DFT results

Compound; Symmetry; Case; Theory; Remark; Surface energy γ [J/m2]
Cs2MgCl4; No. 139; (100)-oriented surface, 5.1 Å thick layer; N12-SX; doubtful: it includes the strain energy of another functional's geometry; 0.15
Mg3La2Co2; No. 12; (100)-oriented surface, 5.0 Å thick layer; PBEsol; -; 0.71
Sc2AlN3; No. 11; (100)-oriented surface, 10.6 Å thick layer; r²SCAN+D3(BJ); -; 4.19
YZn2Ga2; No. 129; (100)-oriented surface, 8.1 Å thick layer; HSE12s; doubtful: it includes the strain energy of another functional's geometry; 1.17
Ge3SeTe2; P3m1; (11-20) surface, 6.1 Å film; BEEF-vdW; doubtful: it includes the strain energy of another functional's geometry; 0.36
V4AuCuC2; No. 187; (11-20)-oriented surface, 7.2 Å thick layer; r2SCAN; -; 2.65
Zr3N2; No. 160; (11-20)-oriented surface, 8.0 Å thick layer; LDA; doubtful: it includes the strain energy of another functional's geometry; 2.48
Y4HfRh5; No. 123; (110)-oriented surface, 9.4 Å thick layer; r2SCAN; -; 1.40
CaY2Au3; No. 123; (110)-oriented surface, 10.1 Å thick layer; PBEsol; -; 0.96
InRhO3; No. 62; (100)-oriented surface, 8.1 Å thick layer; HSE06; -; 1.66
TiRh2Si; No. 139; (100)-oriented surface, 3.9 Å thick layer; r²SCAN+SOC; doubtful: it includes the strain energy of another functional's geometry; 2.19
LaSnO; No. 129; (100)-oriented surface, 10.1 Å thick layer; PBEsol; -; 0.77
La2PtCuGe4; Amm2; (010) surface, 4.3 Å film; r2SCAN; -; 1.10
TiIr5; No. 65; (010)-oriented surface, 11.6 Å thick layer; HSE06; doubtful: it includes the strain energy of another functional's geometry; 2.98
RbHgBr3; No. 12; (001)-oriented surface, 15.3 Å thick layer; r2SCAN; -; 0.09
Y7Pt2Se2; Imm2; (010) surface, 7.5 Å film; HSE06; doubtful: it includes the strain energy of another functional's geometry; 1.48
hexagonal Ni3Sn; -; (10-10)-oriented surface, 9.1 Å thick layer; r2SCAN; -; 1.46
ScO; No. 166; (11-20)-oriented surface, 9.8 Å thick layer; WC; doubtful: it includes the strain energy of another functional's geometry; 1.30
Y2CuAl3; No. 8; (010)-oriented surface, 6.6 Å thick layer; MACE-MPA-0 (machine-learned potential); -; 1.22
BaAgBi; No. 129; (100)-oriented surface, 10.0 Å thick layer; r²SCAN+D3(BJ)-ATM; -; 0.68
D019 Ti3Sn; -; (10-11)-oriented surface, 6.9 Å thick layer; r²SCAN-L; doubtful: it includes the strain energy of another functional's geometry; 1.87
PdTeSe; P21/m; (010) surface, 5.9 Å film; PET-OMat-S (machine-learned potential); -; 0.54
scheelite CaWO4; -; (101)-oriented surface, 9.5 Å thick layer; vdW-DF-C09; doubtful: it includes the strain energy of another functional's geometry; 0.92
Ti3Nb2Al2; R-3m; (0001) surface, 20.0 Å film; GAM; -; 3.04
In2S3; No. 11; (100)-oriented surface, 12.4 Å thick layer; HISS; doubtful: it includes the strain energy of another functional's geometry; 0.33
Hf5Ru4Ni; P4/mmm; (110) surface, 9.0 Å film; HSE06; doubtful: it includes the strain energy of another functional's geometry; 2.33
Mo2Si3C5; No. 44; (010)-oriented surface, 7.6 Å thick layer; HSE06; doubtful: it includes the strain energy of another functional's geometry; 1.36
Au5Ag6Cu; Immm; (001) surface, 12.0 Å film; rev-vdW-DF2; doubtful: it includes the strain energy of another functional's geometry; 1.16
Sr2Au; No. 58; (001)-oriented surface, 4.5 Å thick layer; r²SCAN+SOC; -; 0.57
WVO4; No. 31; (100)-oriented surface, 7.0 Å thick layer; r2SCAN; -; 1.57
Ta3In; No. 123; (110)-oriented surface, 9.6 Å thick layer; LDA; doubtful: it includes the strain energy of another functional's geometry; 2.20
Ag2ZrCl6; R-3; (0001) surface, 17.5 Å film; r2SCAN; -; 0.03